Calculated properties

| Crystal | Space group | System | Functional | Result |
|---|---|---|---|---|
| orthorhombic TaWS₄ | Pmma, No. 51 | NM calculation | r2SCAN+rVV10 | density 7.24 g/cm³; cohesive energy 5.89 eV/atom; states at Fermi level 0.349 per eV per atom |
| tetragonal AgZn₂InSe₄ | I4̄2m, No. 121 | - | r2SCAN+rVV10 | bulk modulus 61 GPa |